First-principles data

compound; space group; system; method; remark; formation enthalpy [eV per atom]
HfZr4C2N3; R-3m; -; PBE; -; -1.47
CsCuCl3; #194; -; r²SCAN; doubtful: it includes the strain energy of another functional's geometry; -1.36
CuBiPCl; P3m1; -; PBE+D3(BJ); -; -0.19
SnZnO2; P4/nmm; -; rev-vdW-DF2; -; -1.30
Sn4S2SeTe; I-4m2; -; r²SCAN; -; -0.32
KLiTa2O6; #38; -; SevenNet-0 (machine-learned potential); -; -2.67
ReSeTe; #6; -; LDA; doubtful: it includes the strain energy of another functional's geometry; -0.12
ZnGeN2; #14; -; PBE; doubtful: it includes the strain energy of another functional's geometry; -0.09
NbWSe4; -; two-dimensional crystal; WC; doubtful: it includes the strain energy of another functional's geometry; -0.71
Ce2GaSb4As; #107; -; r²SCAN; -; -0.59
LiSrTiH6; F-43m; -; LDA; doubtful: it includes the strain energy of another functional's geometry; -0.35
CdSnS2; #99; -; LDA; -; -0.33